DFT results

r2SCAN+rVV10 run on NH2/H-terminated GaN(10-10) (NH2 on every top Ga, H on every top N) with 6.1 NH2 nm⁻² exchanged for Cl, lateral cell area of 0.99 nm² (remark: from a provisional projection) finished: Cl-Ga ICOHP (avg.), added Cl attached to 1 Ga = -7.10 eV, mean Cl-Ga bond order (ICOBI) for added Cl bonded to 1 Ga = 0.89